Within r2SCAN+rVV10, orthorhombic RbTl2PbBr5 (Immm) is found to have an occupied Pb 6s band center relative to the valence band maximum of -6.66 eV, a n(Pb 6p) per atom summed over filled states of 1.5, a n(Br 4p) per atom summed over filled states of 5.5 and an occupied Br 4p band center relative to the valence band maximum of -2.04 eV.
Within r2SCAN+rVV10, monoclinic TiTeSe4 (C2/m) is found to have an occupied Se 4p band center relative to the valence band maximum of -3.03 eV.
Within r2SCAN+rVV10, monoclinic Cs2Sc2TiSe6 (C2/m) is found to have an occupied Se 4p band center relative to the valence band maximum of -2.27 eV.
monoclinic SrCuInS3 (P21/m) was studied in r²SCAN, where its occupied S 3p band center relative to the valence band maximum equals -3.42 eV.
Within r2SCAN+rVV10, tetragonal HgMnAl4Se8 (P-4) is found to have an occupied Se 4p band center relative to the valence band maximum of -2.24 eV.
tetragonal Cu2FeSiSe4 (I-42m) was studied in r²SCAN, where its occupied Se 4p band center relative to the valence band maximum equals -3.84 eV.
CaYCuTeS2 (Cmcm) was studied in r²SCAN, where its occupied Te 5p band center relative to the valence band maximum equals -2.88 eV, its n(S 3p) per atom summed over filled states equals 5.0 and its occupied S 3p band center relative to the valence band maximum equals -3.59 eV.
orthorhombic Ge2SeS (Pmc21) was studied in r2SCAN+rVV10, where its occupied S 3p band center relative to the valence band maximum equals -3.47 eV.
Within r2SCAN+rVV10, RbCeZnS3 (Cmcm) is found to have an occupied Zn 3d band center relative to the valence band maximum of -7.89 eV, a n(S 3p) per atom summed over filled states of 4.9 and an occupied S 3p band center relative to the valence band maximum of -3.35 eV.
Within r2SCAN+U+rVV10, monoclinic Tl2Fe2Br7 (Cm) is found to have an occupied Br 4p band center relative to the valence band maximum of -1.66 eV.
monoclinic TiSnTe6 (C2/m) was studied in r2SCAN+rVV10, where its occupied Te 5s band center relative to the valence band maximum equals -11.20 eV, its n(Te 5p) per atom summed over filled states equals 4.2 and its occupied Te 5p band center relative to the valence band maximum equals -2.85 eV.
Within r2SCAN+rVV10, rhombohedral AcMg3Sb3 (R-3) is found to have an occupied Sb 5p band center relative to the valence band maximum of -1.78 eV.
monoclinic Tl2BaGeBr6 (P21/c) was studied in r2SCAN+rVV10, where its occupied Ge 4s band center relative to the valence band maximum equals -5.84 eV, its n(Ge 4p) per atom summed over filled states equals 1.6, its n(Br 4p) per atom summed over filled states equals 5.5 and its occupied Br 4p band center relative to the valence band maximum equals -1.79 eV.
trigonal MgSnTe2 (P3m1) was studied in r2SCAN+rVV10, where its occupied Te 5p band center relative to the valence band maximum equals -2.43 eV.
orthorhombic LiCdIn2Br5 (Cmc21) was studied in r2SCAN+rVV10, where its occupied Br 4p band center relative to the valence band maximum equals -2.99 eV.
monoclinic BaGeS3 (P21/c) was studied in r2SCAN+rVV10, where its occupied S 3p band center relative to the valence band maximum equals -1.75 eV.